First-principles data

Within DFT-r2SCAN, monoclinic ordered In₀.₂₅Ga₀.₂₅Al₀.₅Sb (#8) is found to have an average distance from the Sb site to its 4 nearest neighbors of 2.713 Å.

Within DFT-PBEsol, InGa5Sb6 (Cm) is found to have an average distance from the Sb site to its 4 nearest neighbors of 2.678 Å.

Within DFT-r2SCAN, monoclinic ordered In₀.₂₅Ga₀.₅Al₀.₂₅Sb (#8) is found to have an average distance from the Sb site to its 4 nearest neighbors of 2.709 Å.